formula  symmetry  case  theory  result
Ta2Ir  I4/mmm  cell parameters taken from Zr2Ir  HSE06  near-Fermi-level density of states (DOS, window half-width ≈ 0.2 eV) 0.904 states/eV per atom; avg. Fermi velocity v_F 3.952 10⁵ m/s
MgHfAs2  R-3m  -  GGA-PBEsol  near-Fermi-level density of states (DOS, window half-width ≈ 0.2 eV) 0.195 states/eV per atom; avg. Fermi velocity v_F 6.282 10⁵ m/s
InAl2PAs2  Immm  -  HSE06  near-Fermi-level density of states (DOS, window half-width ≈ 0.2 eV) 0.306 states/eV per atom; isotropic shear modulus μ (Hill approximation) 46.29 GPa; isotropic Young's modulus in the Voigt–Reuss–Hill (VRH) scheme 118.8 GPa; Poisson's ratio (Voigt–Reuss–Hill average) 0.283; polycrystalline longitudinal sound velocity 5.466 km s⁻¹; polycrystalline transverse sound velocity 3.006 km s⁻¹
HfTaN2  I41/amd  -  GGA-PBEsol  near-Fermi-level density of states (DOS, window half-width ≈ 0.2 eV) 0.372 states/eV per atom
Re5Ga  Cmmm  +3% biaxial strain in the (100) plane  LAK  near-Fermi-level density of states (DOS, window half-width ≈ 0.2 eV) 0.881 states/eV per atom
Ga2AlPN2  Imm2  -  GGA-PBEsol  near-Fermi-level density of states (DOS, window half-width ≈ 0.2 eV) 0.056 states/eV per atom; isotropic shear modulus μ (Hill approximation) 72.53 GPa; isotropic Young's modulus in the Voigt–Reuss–Hill (VRH) scheme 185.5 GPa; Poisson's ratio (Voigt–Reuss–Hill average) 0.279; Vickers hardness (empirical model) 10.95 GPa; polycrystalline longitudinal sound velocity 7.220 km s⁻¹
BaLa  P-3m1  -  HSE03+SOC  near-Fermi-level density of states (DOS, window half-width ≈ 0.2 eV) 1.412 states/eV per atom; isotropic shear modulus μ (Hill approximation) 7.12 GPa; isotropic Young's modulus in the Voigt–Reuss–Hill (VRH) scheme 18.40 GPa; C11 27.15 GPa; C12 12.71 GPa; C13 5.23 GPa
γ-molybdenum monocarbide  P-6m2  biaxially strained by +1% in the (10-10) plane  AM05  near-Fermi-level density of states (DOS, window half-width ≈ 0.2 eV) 0.218 states/eV per atom; avg. Fermi velocity v_F 5.478 10⁵ m/s